{"compound": "silicon (100)-(2×1) whose dimers each hold one OH and one hydrogen, with all OH on the same side of the row", "system": "etch step (*Si)2(*SiH)Si(OH) + HCl(g) → (*Si)(*SiH)SiCl(OH) + *SiH (HCl breaking the Si-Si back bond), 1.18 nm² cell", "method": "transition-state theory on ωB97M-V//r2SCAN+rVV10", "remark": "r2SCAN+rVV10 missed its lab check on barriers; a lower path may exist", "log10 of the gas-surface reaction rate per open site in s⁻¹ at 1 Torr and 25 °C, gas phase as the initial state": -27.6, "log10 of the gas-surface reaction rate per open site in s⁻¹ at 1 Torr and 250 °C, gas phase as the initial state": -14.5, "log10 of the gas-surface reaction rate per open site in s⁻¹ at 1 Torr and 600 °C, gas phase as the initial state": -7.4, "base-10 logarithm of the forward rate constant in s⁻¹ at 25 °C, with the adsorbed state as the initial state": -24.7, "base-10 logarithm of the forward rate constant in s⁻¹ at 250 °C, with the adsorbed state as the initial state": -8.5, "base-10 logarithm of the forward rate constant in s⁻¹ at 600 °C, with the adsorbed state as the initial state": 0.2}
{"compound": "fluorinated anatase TiO2(001), with 4.7 terminal F per nm²", "system": "etch step HCl(g) → Cl (on 1 Ti) + H (on 1 O) (HCl splitting its H-Cl bond, starting over Ti and O), 1.28 nm² cell", "method": "transition-state theory on rev-vdW-DF2//r2SCAN+rVV10", "remark": "not checked against measurements", "log10 of the gas-surface reaction rate per open site in s⁻¹ at 1 Torr and 25 °C, gas phase as the initial state": 2.9, "log10 of the gas-surface reaction rate per open site in s⁻¹ at 1 Torr and 250 °C, gas phase as the initial state": 3.0, "log10 of the gas-surface reaction rate per open site in s⁻¹ at 1 Torr and 600 °C, gas phase as the initial state": 3.2, "base-10 logarithm of the forward rate constant in s⁻¹ at 25 °C, with the adsorbed state as the initial state": 10.4}
{"compound": "α-cristobalite SiO2(101) with 4.9 single silanols per nm²", "system": "reaction O-SiMe2(NMe2)* + H → O-SiMe2(NMeCH2)* + H2 (hydrogen abstraction by a radical; following O-H* + SiMe2(NMe2)2 → O-SiMe2(NMe2)* + HNMe2; the grafted Si is bonded to one O of the surface), 1.63 nm² cell", "method": "transition-state theory on ωB97M-V//r2SCAN+rVV10 with a CCSD(T) cluster correction", "remark": "not checked against measurements", "common logarithm of the barrier-crossing frequency per free site, in s⁻¹, from the gas at 1 Torr and 100 °C": 1.5, "common logarithm of the barrier-crossing frequency per free site, in s⁻¹, from the gas at 1 Torr and 200 °C": 2.3, "common logarithm of the barrier-crossing frequency per free site, in s⁻¹, from the gas at 1 Torr and 300 °C": 2.8, "common logarithm of the barrier-crossing frequency per free site, in s⁻¹, from the gas at 1 Torr and 400 °C": 3.2}
{"compound": "4H-SiC(0001) with a monolayer of OH (one on each top-layer Si)", "system": "etch step (*C)3Si(OH) + HCl(g) → (*C)2SiCl(OH) + *CH (HCl breaking the Si-C back bond), 0.98 nm² cell", "method": "transition-state theory on r2SCAN+rVV10", "remark": "this method missed its lab check on barriers; on the hexagonally stacked one of this polytype's two terraces", "log10 of the elementary-step rate per free surface site in s⁻¹ from the gas at p = 1 Torr and T = 25 °C": -56.6, "log10 of the elementary-step rate per free surface site in s⁻¹ from the gas at p = 1 Torr and T = 250 °C": -31.5, "log10 of the elementary-step rate per free surface site in s⁻¹ from the gas at p = 1 Torr and T = 600 °C": -18.0, "log10 of the forward rate constant (s⁻¹) at 25 °C, starting from the adsorbed reactant": -52.0, "log10 of the forward rate constant (s⁻¹) at 250 °C, starting from the adsorbed reactant": -24.7, "log10 of the forward rate constant (s⁻¹) at 600 °C, starting from the adsorbed reactant": -10.2}